Calculated properties

formula	symmetry	case	functional	remark	result
La2Pd4Zn3	Cmce	-	DFT-r2SCAN	-	states at the Fermi level 0.38 per eV per atom
GeSiCl	P-3m1, trigonal	-	r²SCAN+rVV10	-	energy above hull 69 meV/atom; cohesive energy 3.95 eV/atom; density 3.12 g/cm³
Ba2Ir3	Cmce	-	DFT-r2SCAN	-	permittivity at 633 nm (ε1) 0.60; permittivity at 633 nm (ε2) 16
C7H11NO4S	P-1	-	DFT-HSE06	-	computed band gap 5.2 eV
YBSe3	P21/c, monoclinic	-	r²SCAN shifted to the HSE06 gap	-	refractive index at 589 nm (perpendicular to the bc plane) 2.86; refractive index at 589 nm (along b) 2.86; refractive index at 589 nm (along c) 3.04
Al5NiMnHf	I4mm, tetragonal	-	DFT-r2SCAN	-	electrons per atom (filled shells, Hf 5d) 3.6; band centre from the Fermi level (filled shells, Hf 5d) -2.55 eV; electrons per atom (filled shells, Mn 3d) 5.9; band centre from the Fermi level (filled shells, Mn 3d) -2.71 eV; electrons per atom (filled shells, Ni 3d) 8.9; band centre from the Fermi level (filled shells, Ni 3d) -2.38 eV
HfTeO5	C2/c, monoclinic	-	r²SCAN shifted to the HSE06 gap	-	refractive index at 589 nm (along c) 1.92; refractive index at 589 nm (along b) 1.97; refractive index at 589 nm (perpendicular to the bc plane) 2.05
BiGaIn2	P4/mmm, tetragonal	-	r²SCAN+rVV10	-	interband ε2 (3 eV) 7.9; interband ε2 (5 eV) 1.5
β-nickelous oxalate	-	-	r²SCAN+U	-	electron density of states mass 3.2 m_e; effective density of conduction states at 300 K 1.4e+20 per cm³; distance to the next conduction band of its spin 0.00 eV; hole mass 5.6 m_e; hole density of states mass 8.0 m_e; effective density of valence states at 300 K 5.7e+20 per cm³
SnTi3O7	P21/m, monoclinic	Sn-119 Mossbauer data	DFT-r2SCAN	-	isomer shift against CaSnO3 or SnO2 (Sn) 3.84 mm/s; quadrupole splitting (Sn) 1.83 mm/s; field gradient Vzz (Sn) -21.7 ×10²¹ V/m²; field gradient's asymmetry (Sn) 0.31
FrCmTe2	P63/mmc, hexagonal	-	r²SCAN+rVV10	-	sizes of spin moments (with spin-orbit coupling, Cm) 6.69 μB
PdDyAs	Pnma, orthorhombic	-	DFT-r2SCAN	-	volume 19 Å³ per atom
Au3V2Sb4	P63/mmc, hexagonal	-	DFT-r2SCAN	-	states at the Fermi level per eV per atom of its element (V 3d) 0.79; states at the Fermi level per eV per atom of its element (Au 5d) 0.10; states at the Fermi level per eV per atom of its element (Sb 5s) 0.019; states at the Fermi level per eV per atom of its element (Sb 5p) 0.28
Np2CrLi3Se6	C2/m, monoclinic	-	DFT-r2SCAN	-	energy of formation -1.5 eV per atom
Cu4BiP10	R3m	-	DFT-r2SCAN	-	electrons per atom (filled shells, Cu 3d) 9.7; band centre from the Fermi level (filled shells, Cu 3d) -3.58 eV; electrons per atom (filled shells, Bi 6s) 1.9; band centre from the Fermi level (filled shells, Bi 6s) -11.37 eV; electrons per atom (filled shells, Bi 6p) 2.9; band centre from the Fermi level (filled shells, Bi 6p) -3.55 eV
HfY	P-6m2, hexagonal	-	DFT-r2SCAN	-	plasma frequency 3.43 eV; rms Fermi velocity 2.96 ×10⁵ m/s; resistivity times mean free path 13.5 ×10⁻¹⁶ Ω m²; lowest plasma frequency 3.38 eV; highest plasma frequency 3.46 eV; resistivity times mean free path along best axis 12.5 ×10⁻¹⁶ Ω m²
Si3CCl8	P-1, triclinic	-	r²SCAN + spin-orbit coupling	-	valence spin splitting 0.00 meV; valence spin splitting coefficient α 0.00 eV Å; conduction spin splitting 0.00 meV; conduction spin splitting coefficient α 0.00 eV Å
PbAgCl3	Cm, monoclinic	-	r²SCAN+rVV10 shifted to the HSE06 gap	-	refractive index at long wavelengths 2.05; electronic permittivity 4.20; refractive index at 589 nm 2.13; birefringence at long wavelengths 0.070; birefringence at 589 nm 0.085; Abbe number 19
Rb2SbO(OH)5	P-1	-	DFT-r2SCAN	-	computed band gap 3.9 eV
β-erbium pyrosilicate	-	-	DFT-HSE06	4f levels left out	computed least direct gap 6.59 eV
TaCuS2	P63mc, hexagonal	-	DFT-r2SCAN	-	reflectance (450 nm) 37 %; reflectance (550 nm) 43 %; reflectance (633 nm) 44 %; reflectance (650 nm) 45 %
YPt2GaGe	P4/nmm	-	DFT-r2SCAN	-	mean Bader charge (Y) 1.84 e; mean Bader charge (Pt) -1.29 e; mean Bader charge (Ga) 0.42 e; mean Bader charge (Ge) 0.33 e
Ti8Si2C3N3	P-3m1	-	DFT-r2SCAN	-	field gradient Vzz (Si) -8.15 ×10²¹ V/m²; field gradient's asymmetry (Si) 0.00
Ti4RuS8	C2/m	-	DFT-r2SCAN	-	mean Bader basin volume (Ti) 8.9 Å³; mean Bader basin volume (Ru) 14.0 Å³; mean Bader basin volume (S) 22.3 Å³
NiCoYB2	I-4m2, tetragonal	-	DFT-r2SCAN	-	computed band gap 0.0 eV
ScMnZn11	C2/m	-	DFT-r2SCAN	-	mean Bader charge (Sc) 1.54 e; mean Bader charge (Mn) 0.28 e; mean Bader charge (Zn) -0.16 e
Rb2TlFeO4	I-4	-	r²SCAN+U shifted to the HSE06 gap	-	refractive index at long wavelengths 1.94; electronic permittivity 3.77; refractive index at 589 nm 2.06; birefringence at long wavelengths 0.092; birefringence at 589 nm 0.081; onset of direct absorption at 1 per μm 2.73 eV
Sn5Pt3Ba2	Ibam, orthorhombic	-	DFT-r2SCAN	-	volume 25 Å³ per atom
Y2LaNa3Se6	C2/m, monoclinic	-	r²SCAN+rVV10	-	bulk modulus 42 GPa
GaInMo4C2	P-6m2, hexagonal	-	DFT-r2SCAN	-	interband ε2 (0.5 eV) 52; interband ε2 (0.75 eV) 46; interband ε2 (1 eV) 33; interband ε2 (1.25 eV) 26; interband ε2 (1.5 eV) 23; interband ε2 (2 eV) 13
SnZn3Sr2	Fmmm, orthorhombic	-	DFT-r2SCAN	-	elastic constant (C44) 34.0 GPa; elastic constant (C55) 29.5 GPa; elastic constant (C66) 27.5 GPa
Pd3NbSe4	P-43m, cubic	-	r²SCAN+rVV10	-	unscreened plasma energy of free electrons 2.60 eV; lowest plasmon 1.83 eV; width of clear window above plasmon 0.00 eV; sunlight absorbed by an opaque piece 62 %; daylight through a 10 nm film 59 %; mean interband ε2 from 800 to 2500 nm 12